DFT results

Calculations on Au18Al17PS36 (space group P-3m1) with B3LYP yield a density of 5.86 g/cm³.

With r2SCAN meta-GGA, we obtain for Ca2PbSnSi2O10 (space group P2_1) an energy of formation of -2.51 eV/atom.